DFT results

1. vitreous La2Si2O7, reaction Si-O + H2S → Si-SH + H-O of one molecule with one Si-O bond, one reaction site chosen for a low transition state: 1.61 Å bond, attacked Si 4-fold coordinated by O, leaving O linked to 1 Si and 2 La, making angles of 99° and 109° with the bond: r²SCAN on r²SCAN+rVV10 geometries (remark: barely checked against measurements; a learned potential made the glass; other bonds change too; probably about 0.2 eV too low, to judge by coupled cluster on molecules; the search is unsure in glasses with a metal; the attacked bond doesn't fully break) ΔE‡ (relative to the separated gas molecule and glass) 1.97 eV
2. hydroxylated α-Al2O3(0001), with 15.3 bridging OH per nm², reaction O-H* + Mn(EtCp)2 → O-Mn(EtCp)* + EtCpH (first ligand exchange), 1.37 nm² cell: rev-vdW-DF2//r²SCAN+rVV10 (remark: r2SCAN+rVV10 missed its lab check on barriers; crowded by its periodic images; the gas's spin state is unsure) relative energy of the transition state (zero = separated reactants) -0.33 eV